HSE06 on r²SCAN geometries run on amorphous-phase InGaZnO₄, In atom (bonded to 4 O and 1 H; to 5 O without the defect; 2.26 Å from the defect) at an O vacancy holding one H (charge -1; as H on metal; the missing O was bonded to 2 In, 1 Ga and 1 Zn; nearest metals Zn at 1.6 Å, Ga at 2.2 Å, In at 2.4 Å, Ga at 3.1 Å and In at 3.3 Å) (remark: such values missed their lab check, which had only other elements; a learned potential made the glass; metals trap two of the electrons, and in HSE06 such forms are almost never as stable as charge +1) finished: ¹¹⁵In C_Q = 218 MHz